Q: What does r²SCAN+D3(BJ) give for a 2D sheet of monoclinic tungsten molybdenum rhenium sulfide (WMo3ReS10) in Cm (2 monolayers)?
A: The mean nearest-neighbour (NN) spacing is 2.392 Å, the thickness between the outermost atoms is 9.226 Å and the average spacing between neighboring layers is 6.126 Å.

Q: What does DFT-r2SCAN give for a (11-20)-oriented surface of rhombohedral intermetallic Pt3Cu4 in R3m (5.3 Å thick film)?
A: The mean nearest-neighbour (NN) spacing is 2.496 Å, the film thickness t from the outermost nuclear positions is 4.051 Å and the minimum interatomic distance is 2.412 Å.

Q: What does DFT-r2SCAN give for the (100) surface of HfTaN in P4/nmm (6.5 Å film)?
A: The mean nearest-neighbour (NN) spacing is 2.123 Å, the film thickness t from the outermost nuclear positions is 5.113 Å and the minimum interatomic distance is 1.990 Å.

Task: estimate the DFT-HSE06 result for the (11-20) surface of MgCd2STe2 in P3m1 (4.4 Å film).
Answer: mean nearest-neighbour (NN) spacing 2.599 Å, film thickness t from the outermost nuclear positions 2.987 Å and minimum interatomic distance 2.463 Å

Task: estimate the DFT-PBEsol result for the (100) surface of Cr2AlB2 in Cmmm (4.4 Å film).
Answer: mean nearest-neighbour (NN) spacing 1.997 Å, film thickness t from the outermost nuclear positions 2.919 Å and minimum interatomic distance 1.722 Å

Q: What does DFT-r2SCAN give for the (010) surface of Ti5In in Amm2 (4.4 Å film)?
A: The mean nearest-neighbour (NN) spacing is 2.656 Å, the film thickness t from the outermost nuclear positions is 3.276 Å and the minimum interatomic distance is 2.410 Å.

Q: What does DFT-r2SCAN give for a (101)-oriented surface of tetragonal iron germanide (Fe2Ge) in I4/mmm (11.3 Å thick film)?
A: The mean nearest-neighbour (NN) spacing is 2.466 Å, the film thickness t from the outermost nuclear positions is 10.10 Å and the minimum interatomic distance is 2.383 Å.

Q: What does DFT-r2SCAN give for a (001)-oriented surface of orthorhombic intermetallic BaPtAl2 in Cmcm (3.7 Å thick film)?
A: The mean nearest-neighbour (NN) spacing is 2.718 Å, the film thickness t from the outermost nuclear positions is 2.479 Å and the minimum interatomic distance is 2.479 Å.

Task: estimate the DFT-r2SCAN result for a (110)-oriented surface of tetragonal intermetallic MgHf2Zr in P4mm (8.8 Å thick film).
Answer: mean nearest-neighbour (NN) spacing 3.008 Å, film thickness t from the outermost nuclear positions 6.605 Å and minimum interatomic distance 2.961 Å

Task: estimate the DFT-PBEsol result for a (101)-oriented surface of tetragonal intermetallic FeIr5In4 in P4/mmm (11.9 Å thick film).
Answer: mean nearest-neighbour (NN) spacing 2.628 Å, film thickness t from the outermost nuclear positions 11.29 Å and minimum interatomic distance 2.433 Å

Task: estimate the DFT-r2SCAN result for a (110)-oriented surface of tetragonal intermetallic Mg3Sc4Rh in P4/mmm (11.5 Å thick film).
Answer: mean nearest-neighbour (NN) spacing 2.952 Å, film thickness t from the outermost nuclear positions 9.279 Å and minimum interatomic distance 2.577 Å

Q: What does DFT-r2SCAN give for a (110)-oriented surface of tetragonal ordered In0.6Ga0.4Te in I4/mmm (6.1 Å thick film)?
A: The mean nearest-neighbour (NN) spacing is 2.931 Å, the film thickness t from the outermost nuclear positions is 3.472 Å and the minimum interatomic distance is 2.833 Å.